Calculated properties

Task: estimate the PBEsol result for HfSiC$_{2}$ [#156] (uniaxial strain ∥ [1$\bar{1}$00]: +3%) (remark: doubtful).
Answer: lattice thermal conductivity κ$_{L}$ along c at room temperature 25.93 W/(m K)

Experiment gives CuAlO2 (R-3m) a thermal conductivity of 3.5 W/(m K) (delafossite, 298 K).
Task: estimate the PBEsol result for 3R-CuAlO$_{2}$ (remark: doubtful).
Answer: lattice thermal conductivity κ$_{L}$ along c at room temperature 70.92 W/(m K)

Task: estimate the PBEsol result for O3-NaScO2 [R-3m] (+1% biaxial strain in the (0001) plane) (remark: doubtful).
Answer: lattice thermal conductivity κ$_{L}$ along c at room temperature 5.234 W/(m K)